Simulation summary

compound; space group; method; K0 [GPa]
Zr3Hg; Pm-3n; r2SCAN meta-GGA; 110
Sc3Bi2N2; R-3m; r2SCAN meta-GGA; 57
Ag2FeS3; Cc; r2SCAN meta-GGA; 63
Zn3Si5N8; P1; r2SCAN meta-GGA; 172